amorphous InGaZnO4 cooled from the melt at 270 K/ps, O atom (bonded to 1 In, 2 Ga and 1 Zn; 2.87 Å from the defect) at an O vacancy holding two H (charge +2; as one H on metal and a hydroxyl; the missing O was bonded to 1 In, 1 Ga and 2 Zn; nearest metals Ga at 1.8 Å, In at 2.1 Å, Zn at 2.4 Å, Zn at 2.5 Å and In at 3.5 Å); LAK on r²SCAN geometries (remark: such values missed their lab check; a learned potential made the glass); ¹⁷O C_Q: -1.70 MHz